First-principles data

Crystal; Symmetry; Case; Method; Result
Ta2VFe3; R-3m; +4.5% biaxial strain in the (0001) plane, other dimensions held; SevenNet-0 (machine-learned potential); "energy relative to the unstrained structure 57.56 meV per atom; half-trace of the in-plane stress tensor (compression negative) 13.92 GPa"
Ti2Ga; Cmcm; +4.5% shear strain between [001] and [100]; DFT (PBEsol); "energy relative to the unstrained structure 8.369 meV per atom; shear component of the stress tensor 3.653 GPa"
ordered Ga0.4Al0.6P; Cm; -1.5% uniaxial strain along [100]; rSCAN; "energy relative to the unstrained structure 2.374 meV per atom; stress along the uniaxial loading direction (positive for tension) -2.417 GPa"
Zr5NiZn4; P4/mmm; +1.6% biaxial strain in the (001) plane, other dimensions held; r2SCAN meta-GGA; "energy relative to the unstrained structure 6.551 meV per atom; half-trace of the in-plane stress tensor (compression negative) 3.734 GPa"
H-type lanthanum disilicate; -; +0.75% uniaxial strain along [010]; DFT (PBEsol); "energy relative to the unstrained structure 0.324 meV per atom; stress along the uniaxial loading direction (positive for tension) 1.058 GPa"
ordered Zn0.5Hg0.5S0.25Se0.75; P3m1; +0.8% biaxial strain in the (0001) plane; DFT (PBEsol); "energy relative to the unstrained structure 0.727 meV per atom; half-trace of the in-plane stress tensor (compression negative) 0.771 GPa"
SnGe4Si7; P3m1; +3% biaxial strain in the (0001) plane; vdW-DF2; "energy relative to the unstrained structure 17.02 meV per atom; half-trace of the in-plane stress tensor (compression negative) 3.659 GPa"
laitakarite (Bi4Se3); -; +2.4% uniaxial strain along [11-20], other dimensions held; rVV10; "energy relative to the unstrained structure 3.946 meV per atom; stress along the uniaxial loading direction (positive for tension) 1.670 GPa"
TaAs; I41md; +3.6% shear strain between [110] and [001]; r2SCAN meta-GGA; "energy relative to the unstrained structure 6.226 meV per atom; shear component of the stress tensor 3.288 GPa"
NbMoCr2N2; P4mm; -0.5% biaxial strain in the (001) plane; SevenNet-l3i5 (machine-learned potential); "energy relative to the unstrained structure 0.692 meV per atom; half-trace of the in-plane stress tensor (compression negative) -1.999 GPa"
ordered SrHf0.5Ti0.5O3; I4/m; +3% shear strain between [001] and [110]; DFT (PBEsol); "energy relative to the unstrained structure 2.652 meV per atom; shear component of the stress tensor 2.582 GPa"
cubic Hf3N4; I-43d; +3% biaxial strain in the (110) plane, other dimensions held; DFT (PBEsol); "energy relative to the unstrained structure 29.72 meV per atom; half-trace of the in-plane stress tensor (compression negative) 13.07 GPa"